LAK run on Cd2SeTe (P4/nmm), +3% uniaxial strain along [100] finished: calculated energy gap = 0.00 eV
DFT (r2SCAN) run on GaNbTiC (P6̄m2) finished: bulk modulus = 173 GPa
r²SCAN+D3(BJ) run on Ba₃C (Cmme), on the lattice of Ba3O finished: electronic DOS in a window of about ±0.2 eV centered on the Fermi energy = 1.065 states/eV per atom
DFT-LDA run on PbTiScN (P6̄m2) finished: electronic DOS in a window of about ±0.4 eV centered on the Fermi energy = 0.569 states/eV per atom
DFT (r2SCAN) run on Ga₃IrTi₂ (R3̄m) finished: electronic DOS in a window of about ±0.2 eV centered on the Fermi energy = 0.603 states/eV per atom
rVV10 run on Pb₂As₂S₃Po₂ (P3̄m1) finished: enthalpy of formation = -0.31 eV atom⁻¹
rev-vdW-DF2 run on NbReS₄ (R3m), on the lattice of ReVS4 finished: net spin moment = 0.02 μB per atom
hybrid DFT (HSE06) run on Al₂Ga₂NP₃ (Cm) finished: enthalpy of formation = -0.59 eV atom⁻¹
hybrid DFT (HSE06) run on Ti2Cu3 (I4/mmm), +1% biaxial strain in the (001) plane (remark: doubtful: the k-mesh, or the interpolation on it, may be too coarse) finished: largest on-site spin moment = 0.615 μ_B
DFT (PBEsol) run on CuSrSeF (P4/nmm) finished: electron band mass = 0.24 m_0
MACE-MPA-0 (machine-learned potential) run on Au₂Sr₂PAs (P6̄m2), -1.2% uniaxial strain along [11-20] finished: volume = 24.3 Å³/atom
MEAM (force field) run on Co₇Cr (P4/mmm), +1.5% biaxial strain in the (001) plane finished: volume = 11.2 Å³/atom
BEEF-vdW run on Mo₃SnSe₂Te₆ (P3m1) finished: enthalpy of formation = -0.20 eV atom⁻¹
MS-PBEl run on FeNiSn (F-43m) finished: electronic DOS in a window of about ±0.2 eV centered on the Fermi energy = 0.686 states/eV per atom, average electron speed at the Fermi level = 4.007 10⁵ m/s, spin polarization near the Fermi level = -44.90 %, largest on-site spin moment = 3.188 μ_B
SevenNet-l3i5 (machine-learned potential) run on PtIrLaSi₂ (P4/nmm) finished: bulk modulus = 148 GPa
DFT (r2SCAN) run on CoCa₂TeO₆ (P2₁/c), no spin finished: E − E(FM start) = 1226 meV per Co atom